Computed values

crystal, space group, system, theory, result
HfSe, "P63/mmc, hexagonal", -, DFT-r2SCAN, ρ0λ within the basal plane 24.33 10⁻¹⁶ Ω m²; (ρλ)_c 26.83 10⁻¹⁶ Ω m²; relative total energy (P-6m2 phase taken as zero) 133.8 meV atom⁻¹
Ru3CuAl2, "P4/mmm, tetragonal", -, DFT-PBEsol, ρ0λ within the basal plane 5.266 10⁻¹⁶ Ω m²; (ρλ)_c 8.497 10⁻¹⁶ Ω m²; Poisson's ratio (Voigt–Reuss–Hill average) 0.296; longitudinal acoustic velocity (polycrystalline average) 6.416 km s⁻¹; transverse elastic wave velocity in the polycrystal 3.455 km s⁻¹; elastic-constant Debye temperature TD 488.9 K
YNb2Ru3, P4/mmm, -, DFT-PBEsol, ρ0λ within the basal plane 13.38 10⁻¹⁶ Ω m²; (ρλ)_c 9.503 10⁻¹⁶ Ω m²; Poisson's ratio (Voigt–Reuss–Hill average) 0.335; longitudinal acoustic velocity (polycrystalline average) 5.124 km s⁻¹; transverse elastic wave velocity in the polycrystal 2.550 km s⁻¹; elastic-constant Debye temperature TD 332.9 K
Hf3Si, "I4/mmm, tetragonal", -, DFT-PBEsol, ρ0λ within the basal plane 12.02 10⁻¹⁶ Ω m²; (ρλ)_c 17.06 10⁻¹⁶ Ω m²
ZrTi2Ag, "P4/mmm, tetragonal", -, r2SCAN+rVV10, ρ0λ within the basal plane 14.54 10⁻¹⁶ Ω m²; (ρλ)_c 19.83 10⁻¹⁶ Ω m²
ScZrNi2, "P4/mmm, tetragonal", -, DFT-r2SCAN, ρ0λ within the basal plane 7.777 10⁻¹⁶ Ω m²; (ρλ)_c 7.982 10⁻¹⁶ Ω m²
WC-type ruthenium monoboride, -, -, DFT-PBEsol, ρ0λ within the basal plane 8.082 10⁻¹⁶ Ω m²; (ρλ)_c 24.85 10⁻¹⁶ Ω m²
Au3Sb, "I4/mmm, tetragonal", -, DFT-r2SCAN, ρ0λ within the basal plane 11.62 10⁻¹⁶ Ω m²; (ρλ)_c 11.79 10⁻¹⁶ Ω m²
YPdSi2, R-3m, on the lattice of YPdGe2, DFT-PBEsol, ρ0λ within the basal plane 14.41 10⁻¹⁶ Ω m²; (ρλ)_c 16.26 10⁻¹⁶ Ω m²
LaY3, "P-6m2, hexagonal", in the LaSc3 lattice, DFT-PBEsol, ρ0λ within the basal plane 11.50 10⁻¹⁶ Ω m²; (ρλ)_c 8.931 10⁻¹⁶ Ω m²
Sc2SbTe, "R-3m, rhombohedral", -, SOGGA, ρ0λ within the basal plane 15.61 10⁻¹⁶ Ω m²; (ρλ)_c 16.57 10⁻¹⁶ Ω m²
Ru2Pt, "I4/mmm, tetragonal", -, DFT-r2SCAN, ρ0λ within the basal plane 4.420 10⁻¹⁶ Ω m²; (ρλ)_c 10.39 10⁻¹⁶ Ω m²
BaRh2AsP, I4mm, -, DFT-PBEsol, ρ0λ within the basal plane 13.82 10⁻¹⁶ Ω m²; (ρλ)_c 15.80 10⁻¹⁶ Ω m²; Poisson's ratio (Voigt–Reuss–Hill average) 0.272; longitudinal acoustic velocity (polycrystalline average) 4.552 km s⁻¹; transverse elastic wave velocity in the polycrystal 2.547 km s⁻¹; elastic-constant Debye temperature TD 311.6 K
LaLuS2, "R-3m, rhombohedral", -, r2SCAN+rVV10, ρ0λ within the basal plane 14.27 10⁻¹⁶ Ω m²; (ρλ)_c 16.40 10⁻¹⁶ Ω m²
PtPd3, "P-6m2, hexagonal", -, DFT-PBEsol, ρ0λ within the basal plane 3.876 10⁻¹⁶ Ω m²; (ρλ)_c 6.771 10⁻¹⁶ Ω m²
Sc2S, P-3m1, on the lattice of Sc2Se, DFT-r2SCAN, ρ0λ within the basal plane 15.42 10⁻¹⁶ Ω m²; (ρλ)_c 14.64 10⁻¹⁶ Ω m²
ZrRuPdGa, "I-4m2, tetragonal", -, DFT-r2SCAN, ρ0λ within the basal plane 98.03 10⁻¹⁶ Ω m²; (ρλ)_c 5.980 10⁻¹⁶ Ω m²
Zn2RhCu, "P4mm, tetragonal", -, DFT-r2SCAN, ρ0λ within the basal plane 10.63 10⁻¹⁶ Ω m²; (ρλ)_c 11.19 10⁻¹⁶ Ω m²
ScRhAg2, "I4/mmm, tetragonal", -, DFT-r2SCAN, ρ0λ within the basal plane 20.38 10⁻¹⁶ Ω m²; (ρλ)_c 10.82 10⁻¹⁶ Ω m²
MgY2Ag, "P4mm, tetragonal", -, DFT-r2SCAN, ρ0λ within the basal plane 10.83 10⁻¹⁶ Ω m²; (ρλ)_c 16.15 10⁻¹⁶ Ω m²
TiVNi, I4mm, on the lattice of TiNbNi, r2SCAN+rVV10, ρ0λ within the basal plane 13.16 10⁻¹⁶ Ω m²; (ρλ)_c 17.77 10⁻¹⁶ Ω m²
SrCu2Cd, "R-3m, rhombohedral", -, DFT-r2SCAN, ρ0λ within the basal plane 10.08 10⁻¹⁶ Ω m²
BaZr2As2, I4/mmm, -, DFT-PBEsol, ρ0λ within the basal plane 14.07 10⁻¹⁶ Ω m²; (ρλ)_c 18.94 10⁻¹⁶ Ω m²; Poisson's ratio (Voigt–Reuss–Hill average) 0.249; longitudinal acoustic velocity (polycrystalline average) 3.856 km s⁻¹; transverse elastic wave velocity in the polycrystal 2.228 km s⁻¹; elastic-constant Debye temperature TD 250.9 K
TaHfSi2P2, "P4mm, tetragonal", -, DFT-PBEsol, ρ0λ within the basal plane 16.84 10⁻¹⁶ Ω m²; (ρλ)_c 56.93 10⁻¹⁶ Ω m²; Poisson's ratio (Voigt–Reuss–Hill average) 0.269; longitudinal acoustic velocity (polycrystalline average) 5.798 km s⁻¹; transverse elastic wave velocity in the polycrystal 3.260 km s⁻¹; elastic-constant Debye temperature TD 433.3 K